First-principles data

| compound | space group | system | method | remark | electron affinity χ [eV] |
|---|---|---|---|---|---|
| PbHgSe2 | R3m, no. 160 | two-dimensional structure, 3 layers | PBEsol+D3 | doubtful | 5.75 |
| GaSb | - | (110)-cut slab, about 13 Å thick, with As for the outermost Sb | PBE | - | 4.18 |
| LiNbO2 (11-20) | P6_3/mmc, no. 194 | 5.8 Å film | PBE | - | 2.84 |
| In2O3 | - | (0001) film, about 10 Å thick, with Ga for the outermost In | PBEsol | - | 5.38 |
| hexagonal LaCl3 (0001) | - | 10.8 Å film | r2SCAN+D4 | - | 2.76 |
| GaAlNAs (11-20) | P3m1, no. 156 | 3.5 Å film | PBE | - | 3.18 |
| Hf3SeS4Te | - | two-dimensional structure | LDA | doubtful | 5.20 |
| BAlAsSb | R3m | (11-20) surface, 5.8 Å film | PBEsol | - | 4.17 |
| WMoTe4 | Cm | sheet, 1 layer | BLYP | - | 3.32 |
| Ga2AlN3 | P3m1 | (11-20) surface, 4.7 Å film | PBE0@PBE | - | 3.42 |
| In2SeS | R3m, no. 160 | two-dimensional structure, 1 layer | PBE+D3(BJ) | doubtful | 4.54 |
| NaBaBi | P-62m | (10-10) surface, 7.4 Å film | PBEsol | - | 2.59 |